Simulation summary

CaAuP (P6₃/mmc, hexagonal) was studied in HSE06+SOC, where its thermopower S (undoped, T = 300 K) equals -89 uV/K, its thermopower S (undoped, T = 600 K) equals -77 uV/K and its thermopower S (undoped, T = 900 K) equals -42 uV/K.
Within HSE06+SOC, NbNiTe₅ (Cmcm, orthorhombic) is found to have a thermopower S (undoped, T = 300 K) of 0 uV/K, a thermopower S (undoped, T = 600 K) of 0 uV/K and a thermopower S (undoped, T = 900 K) of -2 uV/K.
Within r2SCAN+SOC, CIPS (CuInP₂S₆) is found to have a thermopower S (undoped, T = 900 K) of -594 uV/K.
Within r2SCAN+SOC, C₁₂H₂AgBr₂N₄ (P1̄, triclinic) (remark: The undoped crystal's own electrons and holes change the coefficient by 10 μV/K or more up to 10¹⁸ per cm³ at 300 K, up to 10²⁰ at 600 K and up to 10²⁰ at 900 K, and the second set's often at heavier doping and lower temperature too. Those values hang on the gap, and on giving electrons and holes the same relaxation time. r2SCAN usually makes a gap too narrow. HSE06 gives these bands a gap of 0.55 eV) is found to have a thermopower S (undoped, T = 300 K) of 10 uV/K.
In₂O₃ (Pnma, orthorhombic) was studied in HSE06+SOC, where its thermopower S (undoped, a direction, 900 K) equals -815 uV/K, its undoped b-axis Seebeck coefficient at 900 K equals -861 uV/K and its Sc (undoped, 900 K) equals -872 uV/K.
Cd₄TeS₃ (R3m, rhombohedral) was studied in r2SCAN+SOC (remark: The undoped crystal's own electrons and holes change the coefficient by 10 μV/K or more up to 10¹⁹ per cm³ at 300 K, up to 10¹⁹ at 600 K and up to 10²⁰ at 900 K, and the second set's often at heavier doping and lower temperature too. Those values, of which some even have their sign reversed, hang on the gap, and on giving electrons and holes the same relaxation time. r2SCAN usually makes a gap too narrow. HSE06 gives these bands a gap of 0.37 eV), where its thermopower S (undoped, a direction, 300 K) equals 15 uV/K.
BaMg₃Sn₂ (C2/m, monoclinic) was studied in r2SCAN+SOC (remark: The undoped crystal's own electrons and holes change the coefficient by 10 μV/K or more up to 10²¹ per cm³ at 300 K, up to 10²¹ at 600 K and up to 10²¹ at 900 K, and the second set's often at heavier doping and lower temperature too. Those values hang on the overlap, and on giving electrons and holes the same relaxation time. r2SCAN can close a real gap. HSE06 gives these bands no gap), where its intrinsic thermopower along the most conductive direction at 300 K equals 12 uV/K, its intrinsic thermopower along the most conductive direction at 600 K equals 20 uV/K, its 600 K undoped thermopower along the axis of second-highest σ equals 9 uV/K and its 900 K undoped thermopower along the axis of second-highest σ equals 0 uV/K.
Within HSE06+SOC, KYTe₂ (R3̄m, rhombohedral) is found to have a thermopower S (undoped, a direction, 900 K) of 47 uV/K.
Within HSE06+SOC, hexagonal GeSb4Te7 (P-3m1) is found to have a thermopower S (undoped, T = 300 K) of 19 uV/K.
Within r2SCAN+SOC, LaAgTeS (R-3m) is found to have a thermopower S (undoped, a direction, 900 K) of 57 uV/K.
BaCu₂P₄ (Fddd, orthorhombic) was studied in HSE06+SOC, where its thermopower S (undoped, T = 300 K) equals 0 uV/K.
Within r2SCAN+SOC, BaSrOTe (P4/nmm, tetragonal) is found to have a thermopower S (undoped, a direction, 900 K) of -735 uV/K and a Sc (undoped, 900 K) of 738 uV/K.
AgSnAsTe₃ (P2₁/m, monoclinic) was studied in r2SCAN+SOC (remark: The undoped crystal's own electrons and holes change the coefficient by 10 μV/K or more up to 10¹⁹ per cm³ at 600 K and up to 10²⁰ at 900 K, and the second set's often at heavier doping and lower temperature too. Those values, of which some even have their sign reversed, hang on the gap, and on giving electrons and holes the same relaxation time. r2SCAN usually makes a gap too narrow. HSE06 gives these bands a gap of 0.53 eV), where its intrinsic thermopower along the most conductive direction at 600 K equals 124 uV/K and its intrinsic thermopower along the most conductive direction at 900 K equals 47 uV/K.
Within HSE06+SOC, BiInO₄ (P2/c, monoclinic) is found to have a thermopower S (undoped, T = 900 K) of -548 uV/K.
SrCuScTe₂S (Cmcm, orthorhombic) was studied in HSE06+SOC, where its thermopower S (undoped, T = 600 K) equals 4 uV/K and its thermopower S (undoped, T = 900 K) equals -3 uV/K.
Within HSE06+SOC, CuInSe₂ (P4̄m2, tetragonal) is found to have a thermopower S (undoped, T = 600 K) of -402 uV/K and a thermopower S (undoped, T = 900 K) of -257 uV/K.